| Compound | Symmetry | System | Method | Remark | Result |
|---|---|---|---|---|---|
| reaction Ru(chd)(CO)* → Ru(chd)* + CO* on Ru(10-11) | - | chd: 1,3-cyclohexadiene | rev-vdW-DF2 | this method puts whole depositions too far uphill | ΔE_r (each adsorbed species calculated separately) 0.14 eV |
| gaseous GaMe2(tBu) | - | name: (tert-butyl)dimethylgallium | ωB97M-V//ωB97X-D3(BJ) | the ion is at best metastable | Ga 4p character of the excess-electron orbital in the relaxed anion 58 %; Ga 4s character of the excess-electron orbital in the relaxed anion 14 %; C 2p character of the excess-electron orbital in the relaxed anion 8 %; H 1s character of the excess-electron orbital in the relaxed anion 8 %; weight of the relaxed anion's excess-electron orbital outside the span of the occupied free-atom shells 9 %; r_rms (added-electron orbital, anion at its optimized geometry) 2.3 angstrom |
| CH3CCHCCH* dissociation to CH2CCHCCH* + H* on the CoAl(110) surface exposing both Al and Co | - | - | harmonic transition-state theory on r²SCAN+rVV10//rev-vdW-DF2 | the same calculation in rev-vdW-DF2 missed its lab check on barriers; the slab's lower magnetic state isn't used | log10 k_fwd (s⁻¹) at 200 °C 5.7; log10 k_fwd (s⁻¹) at 300 °C 6.9; log10 k_fwd (s⁻¹) at 400 °C 7.7; log10 k_b (s⁻¹ per site, unit coverages) at 300 °C 2.1 |
| outward O diffusion at NiSi2(111) (Si-terminated) | - | 2.0 O atoms/nm², from the most stable subsurface site within 2.58 Å of the surface to the most stable surface site | rev-vdW-DF2 + harmonic transition-state theory | not checked against measurements | decimal logarithm of the rate constant k in reciprocal seconds at 200 °C 3.3; decimal logarithm of the rate constant k in reciprocal seconds at 300 °C 5.0; decimal logarithm of the rate constant k in reciprocal seconds at 400 °C 6.2 |
| H-terminated Si(001)-(2×1) except at the reaction site | - | reaction SiH2CH3* + H* → SiH2* + CH4(g) (elimination from an adsorbed fragment; the group's CH3 leaves with the other site's H) at the two atoms of one dimer (Ge-SiH2CH3 and Ge-H), A = 2.36 nm² per surface cell | HSE06-D3(BJ)//r²SCAN+rVV10 | not checked against measurements | reaction energy to separated products at the most favorable site found 1.02 eV |
| O(ads) on Mo(110) with an existing N(CH3)2 coverage of 2.7 nm⁻² | - | in-plane cell area 1.12 nm² | r²SCAN+rVV10//rev-vdW-DF2 | the same calculation in rev-vdW-DF2 missed its lab check on clean surfaces | E_f (vs. H2O(g), H2(g)) -1.96 eV; ΔΔE_ads vs. clean surface (positive = weaker binding) -0.05 eV |
| aqueous-phase deprotonation step [MoO2Cl2(H2O)2] → [MoO2Cl2(OH)(H2O)]⁻ + H⁺ | - | - | LC-ωPBE-D3(BJ)/SMD//B3LYP-D4 with no outer waters and a literature proton hydration energy | the same calculation in ωB97M-V/SMD missed its lab check; the method's mean absolute error on like measurements is 4.1 log units | pKa value at 25 °C 1.1 |
| SiO2 on Si(001) (model 2) | - | Si atom (bonded to 2 O at 1.61 to 1.63 Å and 2 Si at 2.40 to 2.45 Å; 1.7 Å from the defect's centre; 1.3 Å into the Si from the interface) at a regular Si-Si bond with added S (charge 0; 1.6 Å into the Si from the interface) in a stack | PBEsol ΔSCF on HSE06 geometries | atoms' shifts narrowly missed their lab check; one small model of the interface; the passivant doesn't stay bonded at the defect; the named bond stays whole, and another breaks; the frozen core made Si's shifts 12% too large in test molecules | Si 2p CLS vs. the average BE inside defect-free Si 1.52 eV; silicon 2p chemical shift excluding final-state screening, referred to the average photoemission line inside the Si without the defect 0.89 eV; final-state contribution to the Si 2p core-level shift relative to the mean line inside defect-free Si 0.63 eV |
| 5-atom W cluster on TiN(111), with a full layer of O in the places of the next N, and H on one O in three | - | without surface reaction | RPBE | the same calculation in r2SCAN+rVV10 missed its lab check; rests on an intact structure that is metastable against reacting with the surface; an idealized termination; the flat form isn't level | energy of the heaped or upright form less the flat-lying form -1.91 eV |
| rutile cell of 8 TiO2 formula units in which silicon replaces 1 of the titanium atoms | - | P1 phase, epitaxially strained in the (101) plane to match MoO2, axes of the ideal rutile parent cell | r²SCAN+rVV10 | this method missed its lab check; the cell is polar, so this may be a frozen ferroelectric's response; r2SCAN+rVV10 missed a lab check of how strain shifts anatase's soft mode; undoped rutile TiO2 comes out much too soft | frequency of the soft mode polarized along a 89 1/cm; soft-mode frequency along the b axis 51 1/cm; soft-mode frequency (E ∥ c) 111 1/cm; proportion of the ionic dielectric response along a arising from the soft phonon 0.17; fractional soft-mode contribution to ε_ion along b 0.29; fraction of the c-axis ionic permittivity due to the soft mode 0.14 |
| the aqueous cleavage of the Si-O bond of Si(OH)2F-OSiH3 (a cluster model of SiO2) by water (helped by NH3) | - | 3 further explicit waters, etchant at 1 mol/L, associative path | ωB97M-V/SMD//B3LYP-D4 | this method missed its lab check | electronic energy of the reactant complex relative to the isolated reactants -63.8 kJ mol⁻¹; electronic energy change from the isolated reactants to the first TS (silicon–oxygen bond formation and hydrogen transfer) -28.8 kJ mol⁻¹; ΔE_el(separated reactants → intermediate adduct) -74.7 kJ mol⁻¹; electronic energy of the second saddle point (Si-O breaking) relative to the separated-reactant asymptote -31.8 kJ mol⁻¹; ΔE_elec of the product complex vs. separated reactants -55.9 kJ mol⁻¹ |
| 4H-silicon carbide | P6_3mc | As atom occupying a Si lattice site next to interstitial H, 4H host, defect with charge 0 and Cs point-group symmetry | HSE06 at r²SCAN's lattice | - | mean separation of the defect's hydrogen atom from 3 neighbouring silicon atoms 1.805 angstrom |